[PBE+D3(BJ)] HfSn3S2Se6 (P3m1, #156), biaxially strained by -0.8% in the (0001) plane: electron effective mass = 0.45 electron masses
[GGA-PBE] GeSe2 (I-42d) (remark: doubtful): electron effective mass = 0.83 electron masses
[LDA (VWN)] Ca3PbF8 (Pm-3m, #221): electron effective mass = 1.07 electron masses
[PBEsol+U] SrBaMg4Sb4 (P2/m, #10) (remark: doubtful): electron effective mass = 0.29 electron masses
[revPBE] K2MgHfO4 (C2/m), +2% uniaxial strain along [001]: electron effective mass = 0.81 electron masses
[GGA-PBE] Y2O2Se (P-3m1, #164), uniaxial strain ∥ [0001]: +2%: electron effective mass = 0.64 electron masses
[r²SCAN] In2GaAlO6 (Cm, #8): electron effective mass = 0.24 electron masses
[PBEsol+D3] Ba3AsPO8 (R3m, #160): electron effective mass = 0.50 electron masses
[WC] Al4P3As (Amm2): electron effective mass = 0.30 electron masses
[r²SCAN] YScInN3 (P3m1, #156): electron effective mass = 0.49 electron masses
[GGA-PBEsol] Mg2PBr (R3m, #160), biaxially strained by -3% in the (11-20) plane (remark: doubtful: the gap is so narrow that the bands may be inverted): electron effective mass = 0.15 electron masses
[vdW-DF] cubic PbF2, biaxially strained by +1.2% in the (001) plane: electron effective mass = 0.66 electron masses
[GGA-PBEsol] alpha-Sr3P2O8 (R-3m, #166), uniaxial strain ∥ [11-20]: +2%: electron effective mass = 0.44 electron masses
[LDA] TaNbO5 (Pm, #6), [001] axis strained by +2%, remaining dimensions unchanged (remark: doubtful): electron effective mass = 0.70 electron masses
[GGA-PBEsol] KBe2BO3F2 (R32, #155), under 20 GPa: electron effective mass = 3.04 electron masses
[revPBE+D3(BJ)] LaLuO3 (R-3c, #167), under 16 GPa: electron effective mass = 0.65 electron masses